Computed values

We ran LDA on Ag2CuSe4Sn [I-4] and found that its density of states within about 0.4 eV of the Fermi energy is 0.533 states/eV per atom. When a neutral Si-site vacancy (V_Si) (site 4 of 5) in ordered Ge1.5Si2.5C3 [Cm] (vs. pure elements, 42 atoms/cell) is calculated with HSE06 (remark: doubtful: it includes the strain energy of another functional's geometry), the E_f is 0.50 eV.